When AgCuSiSSe2 in P21, No. 4 is calculated with PBEsol, the Cu2SiSSe2–Ag2SiSSe2 mixing energy (Cmc21 endmembers as reference) is 3.190 meV/atom and the directional harmonic mean hole mass ⟨1/m_h*⟩⁻¹ is 0.752 m₀.
When AgCu3Si2S2Se4 in P1, No. 1 is calculated with HSE06, the Cu2SiSSe2–Ag2SiSSe2 mixing energy (Cmc21 endmembers as reference) is 7.170 meV/atom.